First-principles data

At the DFT-PBEsol level, cubic AlNiMnNb (F-43m) shows a density of states within about 0.2 eV of the Fermi level of 0.826 states/eV per atom, a mean Fermi velocity of 2.754 10⁵ m/s, a shear modulus (Hill average) of 64.32 GPa, a Young's modulus (Hill average) of 174.7 GPa, an elastic constant C11 of 247.4 GPa and an elastic constant C12 of 184.2 GPa.

According to DFT-PBEsol, LiCdAlTe3 (Cm) (remark: without LO-TO splitting) has a highest zone-center phonon frequency of 358 cm⁻¹.

According to DFT-PBEsol, orthorhombic CdZn7Pt (Fmm2) has a density of states within about 0.2 eV of the Fermi level of 0.259 states/eV per atom.

According to DFT (LDA), W2SnSe4Te2 (P3m1) (remark: doubtful: it includes the strain energy of another functional's geometry) has a formation energy of -0.34 eV per atom.

According to r²SCAN+rVV10, monoclinic Pt2MoTe6 (C2/m) has a mean distance from the Te site to its 3 nearest neighbours of 2.732 Å.

At the MACE-MPA-0 (machine-learned potential) level, monoclinic Ni3Pd2Co2 (Cm) (remark: without LO-TO splitting) shows a highest zone-center phonon frequency of 228 cm⁻¹.

At the HSE06+D3 level, GeH3Cl (Cmc21) shows a longest distance from Ge to its first shell of neighbours of 1.515 Å.

At the DFT (r2SCAN) level, HgZn4Te5 (R3m) (+2% uniaxial strain along [0001], other dimensions held) shows a mean distance to the nearest neighbour of 2.689 Å, a shortest distance from Te to its first shell of neighbours of 2.665 Å and a longest distance from Te to its first shell of neighbours of 2.835 Å.

According to hybrid DFT (HSE06), Ag2CuAu9 (C2/m) (+1.5% biaxial strain in the (100) plane, other dimensions held) has a computed band gap of 0.00 eV.

At the DFT (LDA) level, orthorhombic Ni3Y2 (Cmce) (remark: doubtful: it includes the strain energy of another functional's geometry) shows a formation energy of -0.43 eV per atom.

At the DFT (r2SCAN) level, Y2SeO6 (I-42m) (-1% biaxial strain in the (110) plane) shows a volume of 13.3 Å³ per atom.

At the mTASK level, t-HfO2 (shear strain of +3% between the [001] and [110] directions) shows a computed band gap of 6.29 eV. When unstrained HfO2 (phase not stated) is measured, the band gap is 5.8 eV.